Calculations on the etch step SF4(g) → F (on 1 Al) + SF3 (near the surface, with no covalent bond to it), where the SF3 is held as a cation (SF4 breaking its S-F bond) on clean (0001) face of α-phase Al₂O₃ (1.37 nm² cell) with HSE06-D3(BJ)//r2SCAN+rVV10 yield a computed gap of the thin slab with its surface states (before the step) of 6.16 eV, a highest occupied level of the slab (before the step, relative to vacuum) of -7.44 eV, a lowest unoccupied level of the slab (before the step, relative to vacuum) of -1.28 eV, a computed gap of the thin slab with its surface states (at the transition state) of 4.52 eV and a computed gap of the thin slab with its surface states (with the products adsorbed) of 5.13 eV. Calculations on the etch step (*NH)2(*O)SiF + HCl(g) → (*NH)2SiClF + *OH (HCl breaking the Si-O back bond; NH in place of two of the site's O neighbours) on α-cristobalite SiO₂(101) slab terminated by 4.9 single Si–OH groups per nm² of surface (1.63 nm² cell) with r2SCAN+rVV10 yield a computed gap of the thin slab with its surface states (before the step) of 5.85 eV, a computed gap of the thin slab with its surface states (at the transition state) of 5.64 eV and a computed gap of the thin slab with its surface states (with the products adsorbed) of 5.78 eV. With HSE06-D3(BJ)//r2SCAN+rVV10, we obtain for the etch step (*Si)2(*SiI)SiI + HI(g) → (*Si)(*SiI)SiI2 + *SiH (HI breaking the Si-Si back bond) on Si(100)(2×1) with two I atoms per dimer (one on each Si) (1.18 nm² cell) (remark: includes the strain of a crowded layer; its k-points omit Γ, so the gap may be too wide) a computed gap of the thin slab with its surface states (before the step) of 1.84 eV, a highest occupied level of the slab (before the step, relative to vacuum) of -5.86 eV, a lowest unoccupied level of the slab (before the step, relative to vacuum) of -4.01 eV, a computed gap of the thin slab with its surface states (at the transition state) of 1.59 eV and a computed gap of the thin slab with its surface states (with the products adsorbed) of 1.84 eV. With HSE06-D3(BJ)//r2SCAN+rVV10, we obtain for the etch step *AlCl + HCl(g) → *AlCl-Cl + H (on 1 N) (HCl splitting its H-Cl bond; once the site has reacted with 1 HCl) on bare (101̄0)-oriented AlN substrate (0.93 nm² cell) (remark: the saddle covers only a later part of the step) a computed gap of the thin slab with its surface states (at the transition state) of 3.47 eV. With r2SCAN+rVV10, we obtain for the etch step SF4(g) → F (on 1 Mg) + SF3 (on 2 Mg and 1 O) (SF4 breaking its S-F bond) on bare (100)-oriented MgO substrate (1.41 nm² cell) (remark: the saddle covers only a later part of the step) a computed gap of the thin slab with its surface states (at the transition state) of 3.45 eV. With HSE06-D3(BJ)//r2SCAN+rVV10, we obtain for the etch step (*NH)2(*O)SiF + HF(g) + NH3(g) → (*NH)(*O)SiF2 + *NH2 + NH3(g) (HF breaking the Si-N back bond, with NH3 as the proton's relay) on NH₂/OH/NH-terminated a-Si₂N₂O (1.7, 3.4 and 3.4 groups/nm², respectively) (at the Si that starts bonded to F at 1.59, O at 1.64, N at 1.69 and N at 1.71 Å, whose 1.71 Å bond breaks, 1.18 nm² cell) (remark: its edge-sharing tetrahedra may be unusually reactive; one patch of a glass that a learned potential made; one site of one small amorphous model; the surface is metastable, as it has a lower form) a computed gap of the thin slab with its surface states (after the step, with any gaseous product gone) of 5.14 eV, a highest occupied level of the slab (after the step, with any gaseous product gone, relative to vacuum) of -6.17 eV and a lowest unoccupied level of the slab (after the step, with any gaseous product gone, relative to vacuum) of -1.03 eV. Calculations on the etch step (*N)2(*NH)Si(NH2) + HF(g) + NH3(g) → (*N)2(*NH)SiF + NH3(g) + NH3(g) (HF replacing NH2, with NH3 as the proton's relay) on amorphous Si3N4 with 4.3 NH2 and 4.3 NH per nm² (at the Si that starts bonded to N at 1.71, N at 1.71, N at 1.81 and N at 1.85 Å, whose 1.71 Å bond breaks, 1.16 nm² cell) with HSE06-D3(BJ)//r2SCAN+rVV10 (remark: its edge-sharing tetrahedra may be unusually reactive; one patch of a glass that a learned potential made; one site of one small amorphous model; the surface is metastable, as it has a lower form) yield a computed gap of the thin slab with its surface states (after the step, with any gaseous product gone) of 4.68 eV, a highest occupied level of the slab (after the step, with any gaseous product gone, relative to vacuum) of -5.50 eV and a lowest unoccupied level of the slab (after the step, with any gaseous product gone, relative to vacuum) of -0.82 eV. With HSE06-D3(BJ)//r2SCAN+rVV10, we obtain for the etch step *InF + HCl(g) → *InF-Cl + H (on 1 O) (HCl splitting its H-Cl bond) on fluorinated (111) facet of bixbyite-phase In₂O₃ with 3.4 bridge-bonded F per nm² (at a site with one In that starts bonded to O at 2.15, O at 2.16, O at 2.20, O at 2.25, O at 2.27 and F at 2.28 Å, 1.78 nm² cell) a computed gap of the thin slab with its surface states (before the step) of 2.70 eV, a highest occupied level of the slab (before the step, relative to vacuum) of -7.98 eV and a lowest unoccupied level of the slab (before the step, relative to vacuum) of -5.27 eV. Calculations on the etch step (*Ge)3GeH + HBr(g) → (*Ge)2GeHBr + *GeH (HBr breaking the Ge-Ge back bond) on H/Ge(111) at a coverage of one H on every top-layer Ge atom (1.25 nm² cell) with HSE06-D3(BJ)//r2SCAN+rVV10 (remark: its k-points omit Γ, so the gap may be too wide) yield a computed gap of the thin slab with its surface states (before the step) of 1.82 eV, a highest occupied level of the slab (before the step, relative to vacuum) of -4.86 eV, a lowest unoccupied level of the slab (before the step, relative to vacuum) of -3.04 eV, a computed gap of the thin slab with its surface states (at the transition state) of 1.63 eV and a computed gap of the thin slab with its surface states (with the products adsorbed) of 1.87 eV. Calculations on the etch step (*Ge)(*GeF)(*Si)SiF + HF(g) → (*Ge)(*GeF)SiF2 + *SiH (HF breaking the Si-Si back bond) on (100)-oriented Si₀.₅Ge₀.₅ with a 2×1 surface whose dimer atoms each carry one F (at the Si that starts bonded to F at 1.59, Si at 2.35, Ge at 2.39 and Ge at 2.47 Å, whose 2.35 Å bond breaks, 1.22 nm² cell) with HSE06-D3(BJ)//r2SCAN+rVV10 (remark: its k-points omit Γ, so the gap may be too wide; one random arrangement of the alloy) yield a computed gap of the thin slab with its surface states (before the step) of 1.82 eV, a highest occupied level of the slab (before the step, relative to vacuum) of -7.38 eV, a lowest unoccupied level of the slab (before the step, relative to vacuum) of -5.55 eV, a computed gap of the thin slab with its surface states (at the transition state) of 1.79 eV and a computed gap of the thin slab with its surface states (with the products adsorbed) of 1.98 eV. Calculations on the reaction InCl(g) → InCl* (adsorption of a growth species) on pristine (110) facet of GaP (1.25 nm² cell) with HSE06-D3(BJ)//r2SCAN+rVV10 (remark: its k-points omit Γ, so the gap may be too wide) yield a computed gap of the thin slab with its surface states (before adsorption) of 2.34 eV, a highest occupied level of the slab (before adsorption, relative to vacuum) of -6.03 eV, a lowest unoccupied level of the slab (before adsorption, relative to vacuum) of -3.69 eV, a computed gap of the thin slab with its surface states (with the molecule adsorbed) of 2.33 eV, a highest occupied level of the slab (with the molecule adsorbed, relative to vacuum) of -6.47 eV and a lowest unoccupied level of the slab (with the molecule adsorbed, relative to vacuum) of -4.14 eV. Calculations on the etch step NF3(g) → F (on 2 Mo) + NF2 (near the surface, with no covalent bond to it) (NF3 breaking its N-F bond) on monolayer MoS2, with one top S in 16 missing (1.40 nm² cell) with HSE06-D3(BJ)//r2SCAN+rVV10 (remark: its k-points omit Γ, so the gap may be too wide) yield a computed gap of the thin slab with its surface states (before the step) of 1.68 eV, a highest occupied level of the slab (before the step, relative to vacuum) of -6.28 eV, a lowest unoccupied level of the slab (before the step, relative to vacuum) of -4.60 eV and a computed gap of the thin slab with its surface states (at the transition state) of 1.56 eV. With r2SCAN+rVV10, we obtain for a neutral Sn atom on Si's site in 2×1-reconstructed, hydrogen-passivated silicon (001) surface under +1.5% epitaxial strain (2.44 nm² cell) (remark: its k-points omit Γ, so the gap may be too wide) a computed gap of the thin slab with its surface states (with Sn in the sixth atomic layer) of 1.28 eV and a computed gap of the thin slab with its surface states (with Sn in the ninth atomic layer) of 1.28 eV. With HSE06-D3(BJ)//r2SCAN+rVV10, we obtain for the etch step *Ga + *OH + HF(g) → *Ga-F + H2O(g) (HF turning OH into H2O) on hydroxylated β-Ga2O3(010), with 5.8 terminal OH and 5.8 bridging OH per nm² (1.37 nm² cell) a computed gap of the thin slab with its surface states (before the step) of 4.62 eV, a highest occupied level of the slab (before the step, relative to vacuum) of -7.80 eV, a lowest unoccupied level of the slab (before the step, relative to vacuum) of -3.17 eV, a computed gap of the thin slab with its surface states (at the transition state) of 4.64 eV, a computed gap of the thin slab with its surface states (after the step, with any gaseous product gone) of 4.60 eV and a highest occupied level of the slab (after the step, with any gaseous product gone, relative to vacuum) of -8.15 eV.